Calculated properties

- C on Si's site with added H near the interface of SiO2 on the polar faces of 4H-SiC, 0.8 Å into the 4H-SiC from interface 1, the Si face, (0001), of 4H-SiC against SiO2: DFT (r2SCAN) (remark: one site in one model; includes a wider rearrangement of the stack; the passivant doesn't stay bonded at the defect; not checked against measurements) binding energy (positive if bound) relative to interstitial H 7.0 Å into the 4H-SiC (Fermi level at the VBM of 4H-SiC) 1.98 eV